[HSE06 hybrid DFT] C on Si's site with added H near the interface of SiO2 on Si0.75Ge0.25(001) strained to Si, 3.5 Å into the Si0.75Ge0.25 from interface 1 (remark: one site in one model; shallow levels aren't counted): stable charge with the Fermi level at the VBM of Si0.75Ge0.25 = 0.00 e, stable charge with the Fermi level at the CBM of Si0.75Ge0.25 = -1 e
[HSE06 hybrid DFT] P on Si's site near the interface of HfO2/SiO2 on Si0.75Ge0.25(001) strained to Si, 2.1 Å into the Si0.75Ge0.25 from interface 1, the upper (001) face of Si0.75Ge0.25 against SiO2 (remark: one site in one model; shallow levels aren't counted; includes a wider rearrangement of the stack): stable charge with the Fermi level at the VBM of Si0.75Ge0.25 = 1 e, stable charge with the Fermi level at the CBM of Si0.75Ge0.25 = 0.00 e
[HSE06 hybrid DFT] S on Si's site with added H near the interface of pseudomorphic Si0.75Ge0.25 on Si(001), 3.4 Å deep in Si, measured from interface 1 (remark: one site in one model; shallow levels aren't counted): stable charge with the Fermi level at the VBM of Si0.75Ge0.25 = 1 e, stable charge with the Fermi level at the CBM of Si0.75Ge0.25 = 0.00 e